{"formula": "O-site F in amorphous In-Ga mixed oxide ([In]:[Ga] = 1:5)", "case": "at an O site originally bonded to Ga at 1.82 Å, Ga at 1.85 Å, In at 2.13 Å", "xc": "DD-PBE0", "remark": "a learned potential made the glass; not checked against measurements; one site in one model; includes a lasting rearrangement of the glass", "transition level ε(1+/1-) measured down from the CBM [eV]": 0.06}
{"formula": "reaction Co(acac)3* → Co(acac)2* + acac* on Si-terminated CoSi2(111)", "case": "acac: acetylacetonate", "xc": "harmonic transition-state theory on RPBE//rev-vdW-DF2", "remark": "DFT didn't follow the whole path; the reactant is unbound in this method, so this means little", "log10 of the forward rate constant in s⁻¹ at 200 °C": 13.0, "log10 of the forward rate constant in s⁻¹ at 300 °C": 13.1, "log10 of the forward rate constant in s⁻¹ at 400 °C": 13.1}
{"formula": "hydroxylated monoclinic ZrO₂(1̄11) surface (4.5 bridging OH/nm²)", "case": "I atom (bonded to 2 Zr of the surface) of reacted SiH2I2 (split into SiH2 (on O and Zr), I (on Zr) and I (with no bond to the surface)), coverage 0.75 per nm²", "xc": "PBEsol ΔSCF on r2SCAN+rVV10 geometries", "remark": "its lab check passed, but had no case like this; other products may be lower", "I 3d5/2 BE (vs. E_vac of the adsorbate-free surface, one-point calibration to experiment) [eV]": 623.59}
{"formula": "In-Ga-Zn oxide (amorphous, 2:1:3 metal atomic ratio)", "case": "Zn atom (neighbours O at 1.90, 1.98 and 2.15 Å; H at 1.62 Å; nearest metal Ga at 2.63 Å; 1.62 Å from the defect) at an O vacancy holding one H (charge -1; as H on metal; the missing O was bonded to 2 In, 1 Ga and 1 Zn; nearest metals In at 2.1 Å, Zn at 2.1 Å, Ga at 2.1 Å, In at 2.2 Å and Zn at 3.3 Å)", "xc": "r²SCAN", "remark": "such values missed their lab check; a learned potential made the glass; metals trap two of the electrons, and in HSE06 such forms are almost never as stable as charge +1; includes a lasting rearrangement of the glass", "⁶⁷Zn quadrupole coupling constant (C_Q) [MHz]": 26.7, "EFG asymmetry parameter η": 0.49}
{"formula": "O vacancy near the SiO₂/Si₀.₇₅Ge₀.₂₅(001) interface, Si₀.₇₅Ge₀.₂₅ coherently strained to Si", "case": "4.5 Å into the amorphous SiO2 from interface 2, at a site bonded to 2 Si", "xc": "HSE06", "remark": "one site in one model", "total spin magnetisation in charge state +2 [μ_B]": 0.00, "d_min(Si–Si) across the vacancy, q = +2 [Å]": 5.66}
{"formula": "aqueous Si(OH)2-NH in the ring Si(OH)2NH(SiH2NH)", "case": "before any attack on the bond shown by the dash", "xc": "ωB97M-V/SMD//B3LYP-D4", "WBI of the Si–N bond to the leaving group": 0.76, "net atomic charge of the silicon centre from intrinsic atomic orbitals [e]": 1.85, "IAO-derived partial atomic charge on the N being displaced [e]": -1.22, "orbital energy of the HOMO [eV]": -9.470, "ε_LUMO (orbital may be diffuse) [eV]": 0.743}
{"formula": "the aqueous cleavage of the Si-O bond of Si(OH)2F-OSi(OH)3 (a cluster model of SiO2) by OH⁻", "case": "6 further explicit waters, etchant at 1 mol/L, associative path", "xc": "ωB97M-V/SMD//B3LYP-D4", "remark": "this method missed its lab check", "electronic energy of the entrance-channel complex relative to the separated-reactant asymptote [kJ/mol]": -125.2, "electronic energy ΔE of transition state 1 (hydrogen transfer and Si–O bond formation) referenced to the free reactants [kJ/mol]": -93.2, "electronic energy of the adduct intermediate relative to the separated reactants [kJ/mol]": -140.3, "ΔE(TS2, Si–O cleavage) relative to separated reactants [kJ/mol]": -87.0, "electronic energy of the product complex relative to the isolated reactants [kJ/mol]": -114.1}
{"formula": "pristine m-HfO₂(1̄11)", "case": "ordered monolayer of the thiol C4H10S (R-SH → RS* + H*, R = butyl, H* on a surface anion), 4.58 molecules per nm², 2 per cell", "xc": "optB88-vdW on rev-vdW-DF2 geometries", "remark": "not checked against measurements; protons moved, so the layer isn't quite the equation's product", "monolayer formation energy per molecule from the uncoated substrate and the vapor (negative values favorable) [eV]": -1.59}
{"formula": "the reaction cyclo[C(CHC)CHCHCHCH]* → CHCHC(CHC)CHCH* on Ni(111)", "xc": "harmonic transition-state theory on optB88-vdW//rev-vdW-DF2", "remark": "the same calculation in rev-vdW-DF2 missed its lab check on barriers", "log10 of the forward rate constant in s⁻¹ at 200 °C": 2.3, "log10 of the forward rate constant in s⁻¹ at 300 °C": 4.2, "log10 of the forward rate constant in s⁻¹ at 400 °C": 5.5, "300 °C reverse rate constant, log10(k/s⁻¹)": 10.7}
{"formula": "Si-O acid hydrolysis of Si(OCH₂CH₃)₃-OCH₂CH₃ by H₃O⁺(aq)", "case": "3 further explicit waters, etchant at 1 mol/L, associative path", "xc": "ωB97M-V/SMD//B3LYP-D4", "remark": "this method missed its lab check; the change with temperature is unreliable; probably too high, as the hydronium must stay beside the bond", "Gibbs free energy barrier at 80 °C (largest rise from the reactants or any preceding minimum) [kJ/mol]": 89.7, "log10 of the per-bond transition state theory rate in s⁻¹ at 80 °C in 1 M etchant": -0.4, "Gibbs free energy barrier at 160 °C (largest rise from the reactants or any preceding minimum) [kJ/mol]": 105.7, "log10 of the per-bond transition state theory rate in s⁻¹ at 160 °C in 1 M etchant": 0.2}
{"formula": "reaction NO* → N* + O* on Mo/N-terminated β-Mo2N(001)", "xc": "RPBE//rev-vdW-DF2", "remark": "not checked against measurements", "ΔE of reaction with adsorbates at infinite separation [eV]": -1.73}
{"formula": "gas-phase dissociation TeCl(OEt) → TeCl + OEt", "xc": "CCSD(T)//ωB97X-D3(BJ)", "remark": "not checked against measurements; a structure keeps a stray imaginary mode", "bond dissociation energy at 0 K [eV]": 2.32}
{"formula": "orthorhombic TiSi", "sg": "Pnma", "case": "Cᵢ diffusion, at the highest saddle for diffusion along [010], C next to 2 Ti and 2 Si", "xc": "r²SCAN", "minimum C-Ti distance [Å]": 1.92, "minimum C-Si distance [Å]": 1.95, "distance from C to the nearest ideal Ti lattice site [Å]": 1.59, "site-to-site distance d for the C jump [Å]": 2.73}
{"formula": "bixbyite In₂O₃", "sg": "Ia3̄", "case": "Nᵢ diffusion, path: the lowest for long-range travel, charge +3", "xc": "PBEsol", "remark": "a rival form or path lies close; not checked against measurements", "lowest principal value of the elastic dipole difference, saddle point minus orientation-averaged ground state (positive = expansive) [eV]": -7.7, "ΔP2 (ΔP1 ≤ ΔP2 ≤ ΔP3), principal values of the saddle-point elastic dipole minus the orientation-averaged ground-state dipole, positive = expansive [eV]": -5.6, "maximum eigenvalue of the elastic dipole difference P_saddle − ⟨Pgs⟩, with ⟨ ⟩ the average over orientations (positive = expansive) [eV]": 3.4}
{"formula": "amorphous Si₃N₄, surface groups: 4.3 NH₂/nm² + 4.3 NH/nm²", "case": "reaction [C2H3O2]* + Ru(tmm)(CO)3 → [C2H3O2]Ru(tmm)(CO)2* + CO (Ru(tmm)(CO)3 = tricarbonyl(trimethylenemethane)ruthenium) at a full inhibitor layer of acetic acid (bound by AcOH + NH2* → C2H3O2* + NH3; 4.3 per nm²), less one molecule per cell,, 1.16 nm² cell", "xc": "rev-vdW-DF2//r2SCAN+rVV10", "remark": "not checked against measurements; an unconfirmed saddle; its edge-sharing tetrahedra may be unusually reactive; one patch of a glass that a learned potential made; the slab has a lower form", "saddle-point energy relative to the isolated reactants [eV]": 1.15, "activation barrier from the adsorbed state [eV]": 1.69}
{"formula": "H-covered Si₀.₅Ge₀.₅(001)-2×1, coherently strained to Si (−2.0% in-plane strain)", "case": "reaction BH3(g) + H* → BH2* + H2(g) (exchange with a surface group; the two bonds swap partners) at a surface Si atom, 2.36 nm² cell", "xc": "rev-vdW-DF2//r2SCAN+rVV10", "remark": "not checked against measurements; one random arrangement of the alloy; other bonds change too", "E(separated products) − E(separated reactants) [eV]": -0.17, "reaction energy to the adsorbed product state, referenced to the separated reactants, before desorption [eV]": -0.22, "desorption energy of the gaseous product [eV]": 0.04}
{"formula": "gas-phase dissociative ionization e⁻ + CF3CF=CHF → CF3CFCF⁺ (rearranged) + H + 2 e⁻", "case": "parent molecule: (Z)-1,2,3,3,3-pentafluoropropene", "xc": "ωB97M-V//ωB97X-D3(BJ)", "thermochemical threshold Eth(0 K) [eV]": 12.28}
{"formula": "periodic bulk crystal of LaCl₃", "sg": "P63/m", "case": "etch reaction LaCl3(s) + CH3COOH(g) → LaCl2(CH3COO)(g) + HCl(g)", "xc": "r2SCAN+rVV10", "overall reaction energy, normalised to the number of atoms removed [eV]": 3.20}
{"formula": "gas-phase dissociative ionization e⁻ + VEtCl3 → VCl3 + C2H5⁺ + 2 e⁻", "xc": "ωB97M-V//ωB97X-D3(BJ)", "remark": "not checked against measurements", "thermochemical threshold Eth(0 K) [eV]": 9.58}
{"formula": "bare α-MoO3(010)", "case": "ligand transfer O* + MoF6 → O-MoF5* + F*, which hands F to a top Mo atom (originally bonded to 6 O), 1.29 nm² cell", "xc": "r2SCAN+rVV10", "remark": "not checked against measurements; a higher saddle may lie on the way; a lower path may exist; the slab may be too thin", "activation energy from the adsorbed state [eV]": 1.00, "ΔETS (relative to the separated reactants) [eV]": 0.59, "activation energy of the reverse reaction [eV]": 0.37, "overall energy barrier (largest energy rise from any state to any later state) [eV]": 1.00}
{"formula": "gas-phase ion-pair formation e⁻ + GeMe3I → GeMe3⁺ + I⁻ + e⁻", "xc": "ωB97M-V//ωB97X-D3(BJ)", "remark": "not checked against measurements", "thermochemical threshold Eth(0 K) [eV]": 6.43}
{"formula": "fivefold-coordinated site on the α-AlF₃ (011̄2) surface", "case": "reaction Al(NH2)* + 2 F* → Al vacancy + AlF2(NH2)(g) at a top Al atom (originally bonded to 5 F), 1.92 nm² cell", "xc": "RPBE//r2SCAN+rVV10", "remark": "not checked against measurements", "E_des(etch product) [eV]": 3.49}
{"formula": "pseudomorphic gold film two atomic layers thick on (0001)-oriented ruthenium", "xc": "r2SCAN+rVV10", "remark": "the added element's arrangement is assumed", "d-band center position of Au in the first atomic layer, with EF as zero [eV]": -3.93}
{"formula": "amorphous SiO₂ slab carrying 4.1 F atoms per nm² of surface", "case": "etch step (*O)SiF3 + HF(g) → *OH + SiF4(g) (HF breaking the last Si-O back bond; once the site has reacted with 1 HF), at the Si that starts bonded to F at 1.56, F at 1.57, F at 1.57 and O at 1.61 Å, whose 1.61 Å bond breaks, 1.45 nm² cell", "xc": "r2SCAN+rVV10", "remark": "one edge is a state of the slab's back; one patch of a glass that a learned potential made; one site of one small amorphous model; the surface is metastable, as it has a lower form", "E_LUMO − E_vac of the slab (after the step, any gaseous product desorbed) [eV]": -2.52}